DFT results

rev-vdW-DF2 run on In2AlP2As (P3m1), (11-20) surface, 6.2 Å film finished: ionization energy = 5.5 eV
HSE06@PBE run on GaAlO3 (R-3), (10-11) surface, thickness t = 16.1 Å finished: ionization energy = 8.4 eV
PBE+D3 run on H4NBr (P-43m), (110) surface, 5.6 Å film finished: ionization energy = 5.6 eV
DFT (LDA) run on YSc2N3 (Immm), (010) surface, thickness t = 4.6 Å finished: ionization energy = 3.4 eV
DFT-PBE run on GeSiO4 (Cmmm), (010) surface, 9.2 Å film finished: ionization energy = 7.7 eV
DFT-HSE06 run on alpha-gallium germanium telluride, ultrathin sheet, 1-layer-thick film finished: ionization energy = 5.4 eV
DFT-PBEsol run on InGaN2 (Pmc21), (010) surface, thickness t = 11.8 Å finished: ionization energy = 5.2 eV
r²SCAN+D4 run on InGaSSe (R3m), ultrathin sheet, 2-layer (remark: doubtful) finished: ionization energy = 6.0 eV
DFT-PBE run on Hf2TeSeS2, ultrathin sheet finished: ionization energy = 5.4 eV
PBEsol+D3(BJ)-ATM run on Ge3Si (R3m), (11-20) surface, d_slab = 7.9 Å, hydrogen termination finished: ionization energy = 4.4 eV
DFT (LDA) run on Si (elemental silicon), (110) surface, d_slab = 17.4 Å, hydrogen termination finished: ionization energy = 4.6 eV
DFT-PBEsol run on In2PBr (Pmn21), (100) surface, thickness t = 6.2 Å finished: ionization energy = 4.7 eV